Computed values

formula  symmetry  system  method  remark  result
CaPd6BAs  No. 216  -  DFT (r2SCAN)  -  D_calc 9.19 g cm⁻³; E_coh per atom 4.36 eV/atom; Fermi-level density of states 0.654 per eV per atom
AlB2-type ZrB2  -  N_{i}  DFT (r2SCAN)  with the framework broken  binding energy of a single interstitial N atom -2.81 eV
La3AuO (011)  No. 62  -  DFT (r2SCAN)  -  surface formation energy 0.91 J/m^2
Sb3Se2  No. 166  -  r2SCAN+rVV10  -  ΔHf -0.12 eV/atom
ordered Sc0.25In0.75N (10-1)  No. 8  -  DFT (r2SCAN)  -  surface formation energy 1.50 J/m^2
Y2CTe (10-12)  No. 194  -  DFT (r2SCAN)  -  WF 2.71 eV
CuPdS2 (101)  No. 12  -  DFT (r2SCAN)  -  WF 5.70 eV
LiBa4CuO4(CO3)2  No. 121  -  r2SCAN+U  -  modulus of rigidity (G) 37 GPa; elastic modulus 95 GPa
PdGa24B7N32  No. 1  -  DFT (r2SCAN)  -  ΔHf -0.53 eV/atom
L10 MnIr (101)  -  slab: large  RPBE  -  RPBE ΔE_ads(*H) -0.52 eV; RPBE ΔE_ads(*S) -1.95 eV; RPBE adsorption energy difference E_ads(H) − E_ads(S) 1.43 eV
Cu3VTe2Se2  Cmm2  (110) surface  r2SCAN+rVV10  -  ionization potential (IP) 4.44 eV
Ba24Sr11ZnO36 (011)  No. 6  -  DFT (r2SCAN)  -  surface formation energy 0.44 J/m^2